At the LAK on r²SCAN geometries level, an O atom (neighbours Zn at 1.98 Å (which has 4 O), Ga at 2.13 Å (4 O), In at 2.17 Å (5 O), In at 2.25 Å (5 O); 2.69 Å from the defect) at an O vacancy (charge +1; the missing O was bonded to 2 Ga and 1 Zn; nearest metals Ga at 1.8 Å, Zn at 2.1 Å, Ga at 2.5 Å, In at 3.4 Å and In at 3.7 Å) in low-density amorphous InGaZnO4 (5.24 g/cm³) (remark: not checked against measurements; a learned potential made the glass; this form is never the stable one in HSE06) shows an isotropic ¹⁷O hyperfine coupling of -73.7 MHz, a principal ¹⁷O hyperfine value (smallest in size) of -62.6 MHz, a principal ¹⁷O hyperfine value (middle in size) of -62.9 MHz and a principal ¹⁷O hyperfine value (largest in size) of -95.4 MHz.
At the r²SCAN on r²SCAN+rVV10 geometries level, a surface O atom (bonded to 2 Al; accepting an H bond from O; 2.5 Å below the surface's top heavy atom) of amorphous Al2O3 with 7.2 OH per nm² (remark: one small patch, and a learned potential made the glass; the surface is metastable, as it has a lower form) shows a Bader charge of O (ground state) of -1.59 e and a Bader charge of O (with the core hole, counting its charge) of -0.88 e.